Task: estimate the r2SCAN+rVV10 with HSE06 band edges result for a Ga vacancy in cubic ordered Ga$_{0.875}$Al$_{0.125}$Sb [F$\bar{4}$3m] (Wyck. 4a, frac. coords. 0 0 0, most defect-favoring growth limit).
Answer: formation energy with Fermi level at valence band top (charge 0) 1.97 eV, formation energy with Fermi level at valence band top (charge -1) 1.99 eV and formation energy with Fermi level at valence band top (charge -3) 3.09 eV

Q: What does r2SCAN+rVV10 with HSE06 band edges give for a H interstitial defect in tetragonal SnHgCu$_{2}$Te$_{4}$ [I$\bar{4}$2m] (at the allowed chemical potentials that minimize its formation energy)?
A: The formation energy with Fermi level at valence band top (charge +1) is 1.42 eV, the formation energy with Fermi level at valence band top (charge 0) is 1.79 eV and the formation energy with Fermi level at valence band top (charge -1) is 2.71 eV.

Q: What does r2SCAN with HSE06 band edges give for a Dy-on-Sr antisite in monoclinic NbDySr$_{2}$O$_{6}$ [P2$_{1}$/c] (at the allowed chemical potentials that minimize its formation energy) (remark: further charges may be stable)?
A: The formation energy with Fermi level at valence band top (charge +1) is -3.36 eV and the formation energy with Fermi level at valence band top (charge 0) is 0.89 eV.

Task: estimate the r2SCAN+rVV10 with HSE06 band edges result for Te-site Se in zinc blende CdTe [F$\bar{4}$3m] (at the allowed chemical potentials that minimize its formation energy).
Answer: formation energy with Fermi level at valence band top (charge 0) 0.09 eV

Task: estimate the r2SCAN with HSE06 band edges result for interstitial Cu in CsMgH3 [R-3m] (in equilibrium with the phases into which the crystal would decompose).
Answer: formation energy with Fermi level at valence band top (charge +3) -1.60 eV, formation energy with Fermi level at valence band top (charge +2) -1.05 eV, formation energy with Fermi level at valence band top (charge +1) -0.77 eV, formation energy with Fermi level at valence band top (charge 0) 2.69 eV and formation energy with Fermi level at valence band top (charge -1) 6.47 eV

Q: What does r2SCAN+rVV10 with HSE06 band edges give for S-site As in monoclinic TlSbP$_{2}$S$_{6}$ [P2$_{1}$] (Wyck. 2a, frac. coords. 0.17 0.41 0.52, most defect-favoring growth limit)?
A: The formation energy with Fermi level at valence band top (charge -1) is 1.65 eV, the formation energy with Fermi level at valence band top (charge -2) is 3.91 eV and the formation energy with Fermi level at valence band top (charge -3) is 6.19 eV.

Q: What does r2SCAN+rVV10 with HSE06 band edges give for Cd-site In in tetragonal ordered Cd$_{0.25}$Zn$_{0.75}$Se [P$\bar{4}$m2] (at the allowed chemical potentials that minimize its formation energy)?
A: The formation energy with Fermi level at valence band top (charge +1) is -1.13 eV, the formation energy with Fermi level at valence band top (charge 0) is 0.96 eV and the formation energy with Fermi level at valence band top (charge -1) is 3.44 eV.

Q: What does r2SCAN+rVV10 with HSE06 band edges give for a Se-on-Cd antisite in zinc blende CdSe (at the allowed chemical potentials that minimize its formation energy)?
A: The formation energy with Fermi level at valence band top (charge +2) is 0.82 eV, the formation energy with Fermi level at valence band top (charge +1) is 0.94 eV, the formation energy with Fermi level at valence band top (charge 0) is 1.47 eV, the formation energy with Fermi level at valence band top (charge -1) is 2.87 eV and the formation energy with Fermi level at valence band top (charge -2) is 4.38 eV.

Task: estimate the r2SCAN with HSE06 band edges result for the Hf self-interstitial in cubic HfS$_{2}$ [Fd$\bar{3}$m] (at the allowed chemical potentials that minimize its formation energy) (remark: Its formation energy is below zero at every Fermi level, so either the crystal takes up this defect in bulk, or a competing phase that would limit it isn't listed).
Answer: formation energy with Fermi level at valence band top (charge +4) -5.77 eV, formation energy with Fermi level at valence band top (charge +3) -4.41 eV, formation energy with Fermi level at valence band top (charge +2) -3.01 eV, formation energy with Fermi level at valence band top (charge +1) -1.59 eV and formation energy with Fermi level at valence band top (charge 0) -0.17 eV

Q: What does r2SCAN+rVV10 with HSE06 band edges give for Sb-site Te in orthorhombic InSbS$_{3}$ [Pnma] (at the allowed chemical potentials that minimize its formation energy)?
A: The formation energy with Fermi level at valence band top (charge +1) is -0.68 eV, the formation energy with Fermi level at valence band top (charge 0) is 0.74 eV and the formation energy with Fermi level at valence band top (charge -1) is 2.20 eV.

Q: What does r2SCAN with HSE06 band edges give for In on Cd's site in Ag4CdSi2S7 [Cc] (in the growth that favours it most)?
A: The formation energy with Fermi level at valence band top (charge +1) is -0.61 eV and the formation energy with Fermi level at valence band top (charge -1) is 2.82 eV.

Q: What does r2SCAN+rVV10 with HSE06 band edges give for a Mg vacancy in rhombohedral Al$_{2}$MgS$_{4}$ [R$\bar{3}$m] (at the allowed chemical potentials that minimize its formation energy) (remark: further charges may be stable)?
A: The formation energy with Fermi level at valence band top (charge +1) is 2.23 eV, the formation energy with Fermi level at valence band top (charge 0) is 2.72 eV, the formation energy with Fermi level at valence band top (charge -1) is 3.47 eV and the formation energy with Fermi level at valence band top (charge -2) is 4.87 eV.